Computed values

gas-phase reaction MoH2Cp2 + Si(CH3)(OSiH3)3 → MoH2(CH3)Cp + Si(OSiH3)3(cyclo[CHCHCHCHCH]), second reactant: a molecular model of a methyl; surface modeled: a low-k organosilicate by r²SCAN-D4//ωB97X-D3(BJ) (remark: not checked against measurements) -> molar reaction enthalpy ΔrH at T = 298 K 295.8 kJ mol⁻¹
SiI₃CH₃ + HI → SiI₄ + CH₄ (gas-phase protonolysis) by r²SCAN-D4//ωB97X-D3(BJ) -> molar reaction enthalpy ΔrH at T = 298 K -58.4 kJ mol⁻¹
vapor-phase oxidative addition (OA) step RuH₂(PF₃)₃ + SiH₄ → RuH₃(SiH₃)(PF₃)₃ by PBE0-D3(BJ)//ωB97X-D3(BJ) (remark: the same calculation in ωB97M-V missed its lab check on transition metals' reaction enthalpies; an atom bridges the metal and another atom in the product; the path may end in a higher isomer of the product) -> molar reaction enthalpy ΔrH at T = 298 K -115.2 kJ mol⁻¹
silyl-transfer reaction Ti(CH₃)Cl₃ + SiH₂Cl₂ → Ti(SiHCl₂)Cl₃ + CH₄ in the gas phase by CCSD(T)//ωB97X-D3(BJ) (remark: not checked against measurements) -> molar reaction enthalpy ΔrH at T = 298 K 1.2 kJ mol⁻¹
vapor-phase SiCl₂ insertion into a bond of Sn(CH₃)₄ producing Sn(SiCl₂CH₃)(CH₃)₃ by CCSD(T)//ωB97X-D3(BJ) -> molar reaction enthalpy ΔrH at T = 298 K -190.6 kJ mol⁻¹
silyl-transfer reaction CrO₂Cl₂ + Si₂Cl₆ → CrO₂(SiCl₃)Cl + SiCl₄ in the gas phase by r²SCAN-D4//ωB97X-D3(BJ) (remark: not checked against measurements; a species has a lower, rearranged form) -> molar reaction enthalpy ΔrH at T = 298 K -15.4 kJ mol⁻¹
gas-phase ligand exchange between TiH₂I₂ and SiH₄ to form TiH₃I and SiH₃I by ωB97M-V//ωB97X-D3(BJ) (remark: not checked against measurements) -> molar reaction enthalpy ΔrH at T = 298 K 111.9 kJ mol⁻¹, reaction Gibbs free energy (T = 100 °C, p = 1 bar) 107.0 kJ mol⁻¹, reaction Gibbs free energy (T = 200 °C, p = 1 bar) 105.2 kJ mol⁻¹, reaction Gibbs free energy (T = 300 °C, p = 1 bar) 103.2 kJ mol⁻¹, reaction Gibbs free energy (T = 400 °C, p = 1 bar) 101.1 kJ mol⁻¹
gas-phase ligand exchange between SiF₄ and SiCl₄ to form SiClF₃ and SiCl₃F by CCSD(T)//ωB97X-D3(BJ) (remark: not checked against measurements) -> molar reaction enthalpy ΔrH at T = 298 K 5.0 kJ mol⁻¹
gas-phase protolysis Cu(P(CH3)3)Cp + HCOOH → Cu(P(CH3)3)(HCOO) + CpH by ωB97M-V//ωB97X-D3(BJ) (remark: this method missed its lab check on transition metals' reaction enthalpies) -> molar reaction enthalpy ΔrH at T = 298 K 4.6 kJ mol⁻¹, reaction Gibbs free energy (T = 100 °C, p = 1 bar) -3.2 kJ mol⁻¹, reaction Gibbs free energy (T = 200 °C, p = 1 bar) -5.1 kJ mol⁻¹, reaction Gibbs free energy (T = 300 °C, p = 1 bar) -6.9 kJ mol⁻¹, reaction Gibbs free energy (T = 400 °C, p = 1 bar) -8.7 kJ mol⁻¹
SnCl₄ + CH₃SH → Sn(CH₃S)Cl₃ + HCl (gas-phase protonolysis) by PW6B95-D3(BJ)//ωB97X-D3(BJ) -> molar reaction enthalpy ΔrH at T = 298 K 10.2 kJ mol⁻¹
ligand-exchange reaction SiH(CH₃)₂(N(CH₃)₂) + AlH₃ → SiH₂(CH₃)(N(CH₃)₂) + AlH₂(CH₃) in the gas phase by PBE0-D3(BJ)//ωB97X-D3(BJ) (remark: not checked against measurements) -> molar reaction enthalpy ΔrH at T = 298 K 2.4 kJ mol⁻¹
gas-phase oxidative addition Rh(MeCp) + GeH4 → RhH(GeH3)(MeCp) by r²SCAN-D4//ωB97X-D3(BJ) (remark: the same calculation in ωB97M-V missed its lab check on transition metals' reaction enthalpies; a species has a lower, rearranged form; a species has a lower isomer) -> molar reaction enthalpy ΔrH at T = 298 K -205.7 kJ mol⁻¹
the gas-phase reaction Mo(N(CH3)2)4 + C6H5OH → Mo(OC6H5)(N(CH3)2)3 + HN(CH3)2, second reactant: a molecular model of a phenolic hydroxyl; surface modeled: an oxidised carbon mask, or a resist by ωB97M-V//ωB97X-D3(BJ) (remark: not checked against measurements) -> molar reaction enthalpy ΔrH at T = 298 K -28.0 kJ mol⁻¹, reaction Gibbs free energy (T = 100 °C, p = 1 bar) -30.1 kJ mol⁻¹, reaction Gibbs free energy (T = 200 °C, p = 1 bar) -30.1 kJ mol⁻¹, reaction Gibbs free energy (T = 300 °C, p = 1 bar) -29.9 kJ mol⁻¹, reaction Gibbs free energy (T = 400 °C, p = 1 bar) -29.6 kJ mol⁻¹
vapor-phase GeH₂ insertion into a bond of AlCl₃ producing Al(GeH₂Cl)Cl₂ by r²SCAN-D4//ωB97X-D3(BJ) (remark: the bond is only partly broken in the product) -> molar reaction enthalpy ΔrH at T = 298 K -135.4 kJ mol⁻¹
the gas-phase protolysis WH2Cp2 + CH3CH2OH → WH(CH3CH2O)Cp2 + H2 by r²SCAN-D4//ωB97X-D3(BJ) (remark: the same calculation in ωB97M-V missed its lab check on transition metals' reaction enthalpies) -> molar reaction enthalpy ΔrH at T = 298 K -0.3 kJ mol⁻¹
gas-phase elimination of N,N'-dimethylacetamidine from Rh(Me-amd)(CO)₂ + N₂H₄, forming Rh(NH₂NH)(CO)₂, HMe-amd: N,N'-dimethylacetamidine, Me-amd: N,N'-dimethylacetamidinate by PBE0-D3(BJ)//ωB97X-D3(BJ) (remark: the same calculation in ωB97M-V missed its lab check on transition metals' reaction enthalpies) -> molar reaction enthalpy ΔrH at T = 298 K 36.3 kJ mol⁻¹
gas-phase ligand exchange Ti(CH3)2Cp2 + AlH3 → TiH(CH3)2Cp + AlH2Cp by r²SCAN-D4//ωB97X-D3(BJ) (remark: not checked against measurements) -> molar reaction enthalpy ΔrH at T = 298 K 80.0 kJ mol⁻¹
gas-phase reaction between OsO₄ and HBr yielding the addition product OsO₃(OH)Br by PBE0-D3(BJ)//ωB97X-D3(BJ) (remark: not checked against measurements) -> molar reaction enthalpy ΔrH at T = 298 K 42.5 kJ mol⁻¹
abstraction reaction OH + Cu(Me-amd) → H₂O + Cu(CH₃NC(CH₂)NCH₃) (gas phase), Me-amd: N,N'-dimethylacetamidinate by r²SCAN-D4//ωB97X-D3(BJ) (remark: the same calculation in ωB97M-V missed its lab check on transition metals' reaction enthalpies) -> molar reaction enthalpy ΔrH at T = 298 K -100.3 kJ mol⁻¹
the gas-phase silylation Ru(CH2CHCH2)2(cod) + SiH4 → Ru(CH2CHCH2)(SiH3)(cod) + CH3CHCH2, cod: 1,5-cyclooctadiene by r²SCAN-D4//ωB97X-D3(BJ) (remark: not checked against measurements) -> molar reaction enthalpy ΔrH at T = 298 K 15.9 kJ mol⁻¹
gas-phase ligand exchange between AlHCl₂ and SiH₄ to form AlH₂Cl and SiH₃Cl by PBE0-D3(BJ)//ωB97X-D3(BJ) (remark: not checked against measurements) -> molar reaction enthalpy ΔrH at T = 298 K 70.2 kJ mol⁻¹
gas-phase ligand exchange between InHCl₂ and SiH₄ to form InH₂Cl and SiH₃Cl by PBE0-D3(BJ)//ωB97X-D3(BJ) (remark: not checked against measurements) -> molar reaction enthalpy ΔrH at T = 298 K 20.4 kJ mol⁻¹
gas-phase protolysis Ru(Me-amd)2(CO)2 + HCOOH → Ru(Me-amd)(HCOO)(CO)2 + HMe-amd, HMe-amd: N,N'-dimethylacetamidine, Me-amd: N,N'-dimethylacetamidinate by r²SCAN-D4//ωB97X-D3(BJ) (remark: the same calculation in ωB97M-V missed its lab check on transition metals' reaction enthalpies) -> molar reaction enthalpy ΔrH at T = 298 K 0.7 kJ mol⁻¹
Sn(CH₃)₃Cl + HCl → Sn(CH₃)₂Cl₂ + CH₄ (gas-phase protonolysis) by CCSD(T)//ωB97X-D3(BJ) -> molar reaction enthalpy ΔrH at T = 298 K -107.8 kJ mol⁻¹
gas-phase ligand exchange between ReF₆ and SiH₂Cl₂ to form ReClF₅ and SiH₂ClF by PW6B95-D3(BJ)//ωB97X-D3(BJ) (remark: not checked against measurements; strong spin-orbit coupling is left out) -> molar reaction enthalpy ΔrH at T = 298 K -40.2 kJ mol⁻¹
WO(CH₃O)₂F₂ + CH₃OH → WO(CH₃O)₃F + HF (gas-phase protonolysis) by PW6B95-D3(BJ)//ωB97X-D3(BJ) (remark: the same calculation in ωB97M-V missed its lab check on transition metals' reaction enthalpies) -> molar reaction enthalpy ΔrH at T = 298 K 17.8 kJ mol⁻¹
silyl-transfer reaction NbBr₅ + SiH₂Cl₂ → Nb(SiHCl₂)Br₄ + HBr in the gas phase by PW6B95-D3(BJ)//ωB97X-D3(BJ) (remark: not checked against measurements; an atom bridges the metal and another atom in the product) -> molar reaction enthalpy ΔrH at T = 298 K 78.5 kJ mol⁻¹
gas-phase abstraction Ti(N(CH3)2)2Cl2 + SiH3 → Ti(N(CH3)2)2Cl + SiH3Cl by r²SCAN-D4//ωB97X-D3(BJ) (remark: the same calculation in ωB97M-V missed its lab check on transition metals' reaction enthalpies) -> molar reaction enthalpy ΔrH at T = 298 K 13.9 kJ mol⁻¹
the gas-phase ligand exchange AlHCl2 + BH3 → AlH2Cl + BH2Cl by r²SCAN-D4//ωB97X-D3(BJ) (remark: not checked against measurements) -> molar reaction enthalpy ΔrH at T = 298 K 58.1 kJ mol⁻¹
gas-phase ligand exchange between TaH₃I₂ and AlH₃ to form TaH₄I and AlH₂I by CCSD(T)//ωB97X-D3(BJ) (remark: not checked against measurements) -> molar reaction enthalpy ΔrH at T = 298 K 54.3 kJ mol⁻¹
the gas-phase protolysis In(CH3)3 + (CH3)2NNH2 → In(CH3N(CH3)NH)(CH3)2 + CH4 by PBE0-D3(BJ)//ωB97X-D3(BJ) -> molar reaction enthalpy ΔrH at T = 298 K -48.8 kJ mol⁻¹
the gas-phase abstraction Mo(PhEt)2 + CH3 → Mo(cyclo[C(CHCH3)CHCHCHCHCH])(PhEt) + CH4, PhEt: ethylbenzene by ωB97M-V//ωB97X-D3(BJ) (remark: this method missed its lab check on transition metals' reaction enthalpies) -> molar reaction enthalpy ΔrH at T = 298 K -69.9 kJ mol⁻¹, reaction Gibbs free energy (T = 100 °C, p = 1 bar) -73.2 kJ mol⁻¹, reaction Gibbs free energy (T = 200 °C, p = 1 bar) -74.1 kJ mol⁻¹, reaction Gibbs free energy (T = 300 °C, p = 1 bar) -74.9 kJ mol⁻¹, reaction Gibbs free energy (T = 400 °C, p = 1 bar) -75.6 kJ mol⁻¹